Computed values

## rhombohedral Na₂TlBiI₆ (R3)
r²SCAN+rVV10 results
minimum bismuth–iodine bond distance d_min: 3.08 Å
minimum sodium–iodine bond distance d_min: 3.15 Å
minimum thallium–iodine bond distance d_min: 3.38 Å

## Zr5Mn4Al (Pmmm)
r²SCAN results
minimum zirconium–manganese bond distance d_min: 2.94 Å
minimum zirconium–aluminum bond distance d_min: 2.97 Å

## rhombohedral Na₄In₃SbSe₈ (R3̄m)
r²SCAN+rVV10 results
minimum indium–selenium bond distance d_min: 2.77 Å
minimum antimony–selenium bond distance d_min: 2.85 Å
minimum sodium–selenium bond distance d_min: 2.94 Å

## tetragonal BaCu₂CdF₈ (I422)
r²SCAN results
minimum copper–fluorine bond distance d_min: 1.89 Å
minimum cadmium–fluorine bond distance d_min: 2.35 Å
minimum barium–fluorine bond distance d_min: 2.63 Å

## tetragonal YNiGa₅ (P4/mmm)
r²SCAN results
minimum nickel–gallium bond distance d_min: 2.47 Å
first-neighbor distance r(Ga–Ga): 2.58 Å
minimum yttrium–gallium bond distance d_min: 2.96 Å

## Fr2RaNb2O7 (C2/m)
r²SCAN results
minimum niobium–oxygen bond distance d_min: 1.83 Å
minimum radium–oxygen bond distance d_min: 2.89 Å
minimum francium–oxygen bond distance d_min: 2.95 Å

## C12H14N2NiO8 (P-1)
r²SCAN+rVV10 results
minimum hydrogen–oxygen bond distance d_min: 0.98 Å
minimum hydrogen–carbon bond distance d_min: 1.08 Å
minimum carbon–oxygen bond distance d_min: 1.25 Å
minimum nitrogen–carbon bond distance d_min: 1.33 Å
first-neighbor distance r(C–C): 1.38 Å
minimum nitrogen–nickel bond distance d_min: 2.02 Å

## Y8BiSb3Te4 (R-3m)
r²SCAN+rVV10 results
minimum yttrium–antimony bond distance d_min: 3.04 Å
minimum yttrium–bismuth bond distance d_min: 3.08 Å
minimum yttrium–tellurium bond distance d_min: 3.10 Å

## orthorhombic Er₂NiSn₆ (Cmmm)
r²SCAN results
minimum nickel–tin bond distance d_min: 2.67 Å
first-neighbor distance r(Sn–Sn): 2.94 Å
minimum erbium–tin bond distance d_min: 3.14 Å

## monoclinic RbNa₂AlF₆ (P2₁/c)
r²SCAN results
minimum aluminum–fluorine bond distance d_min: 1.80 Å
minimum sodium–fluorine bond distance d_min: 2.20 Å
minimum rubidium–fluorine bond distance d_min: 2.76 Å

## K3Sm3NpS8 (R-3m)
r²SCAN+rVV10 results
minimum neptunium–sulfur bond distance d_min: 2.71 Å
minimum samarium–sulfur bond distance d_min: 2.80 Å
minimum potassium–sulfur bond distance d_min: 3.19 Å

## Cs4IrO4 (C2/m)
r²SCAN results
minimum iridium–oxygen bond distance d_min: 1.92 Å
minimum cesium–oxygen bond distance d_min: 2.93 Å

## KAgAmTe3 (Cmcm)
r²SCAN+rVV10 results
minimum silver–tellurium bond distance d_min: 2.76 Å
minimum americium–tellurium bond distance d_min: 3.09 Å
minimum potassium–tellurium bond distance d_min: 3.52 Å

## Y2MgAu4Al3 (P-4m2)
r²SCAN results
minimum gold–aluminum bond distance d_min: 2.44 Å
minimum magnesium–gold bond distance d_min: 2.63 Å
minimum yttrium–aluminum bond distance d_min: 3.31 Å

## monoclinic Sm₂TbYN₄ (P2/m)
r²SCAN results
minimum terbium–nitrogen bond distance d_min: 2.47 Å
minimum yttrium–nitrogen bond distance d_min: 2.47 Å
minimum samarium–nitrogen bond distance d_min: 2.51 Å

## tetragonal Ti₂AuSi₂ (P4/mbm)
r²SCAN results
first-neighbor distance r(Si–Si): 2.30 Å
minimum gold–silicon bond distance d_min: 2.53 Å
minimum titanium–silicon bond distance d_min: 2.59 Å

## orthorhombic Cu₃MgO₄ (Pmm2)
r²SCAN results
minimum copper–oxygen bond distance d_min: 1.91 Å
minimum magnesium–oxygen bond distance d_min: 2.01 Å

## LaRuC2 (Amm2)
r²SCAN results
first-neighbor distance r(C–C): 1.38 Å
minimum ruthenium–carbon bond distance d_min: 2.02 Å
minimum lanthanum–carbon bond distance d_min: 2.85 Å

## monoclinic RhTi₂Se₄ (C2/m)
r²SCAN results
minimum rhodium–selenium bond distance d_min: 2.55 Å
minimum titanium–selenium bond distance d_min: 2.55 Å

## triclinic Pd₂PtSn₈ (P1̄)
r²SCAN results
minimum platinum–tin bond distance d_min: 2.66 Å
minimum palladium–tin bond distance d_min: 2.69 Å

## Ca2PdPtSn4 (Amm2)
r²SCAN results
minimum platinum–tin bond distance d_min: 2.77 Å
minimum palladium–tin bond distance d_min: 2.78 Å
minimum calcium–palladium bond distance d_min: 3.06 Å
minimum calcium–platinum bond distance d_min: 3.06 Å

## cubic Au₂S (digold sulfide) (Pn3̄m)
r²SCAN results
minimum gold–sulfur bond distance d_min: 2.29 Å

## trigonal KMgAsI₆ (P312)
r²SCAN+rVV10 results
minimum arsenic–iodine bond distance d_min: 2.88 Å
minimum magnesium–iodine bond distance d_min: 2.90 Å
minimum potassium–iodine bond distance d_min: 3.43 Å

## orthorhombic Ca₃Ag₂Ga₂ (Pbcm)
r²SCAN results
minimum silver–gallium bond distance d_min: 2.64 Å
minimum calcium–silver bond distance d_min: 3.10 Å
minimum calcium–gallium bond distance d_min: 3.12 Å